Calculated properties

r2SCAN+U predicts that Lu2CuMnO5 (space group P-6m2) has a density of 7.70 g/cm³ and an energy above competing phases of 88 meV/atom.

r2SCAN+U predicts that Ba2NiPdO5 (space group P21/c) has a density of 6.23 g/cm³ and an energy above competing phases of 45 meV/atom.

DFT (r2SCAN) gives Y4MoFe7Si8 (space group C2) a density of 5.58 g/cm³, an energy above competing phases of 22 meV/atom, a cohesive energy of 5.17 eV/atom and a states at Fermi level of 0.31 per eV per atom.

DFT (r2SCAN) predicts that CoRu5 (space group P-6m2) has a density of 11.90 g/cm³, an energy above competing phases of 75 meV/atom, a cohesive energy of 5.96 eV/atom and a states at Fermi level of 0.80 per eV per atom.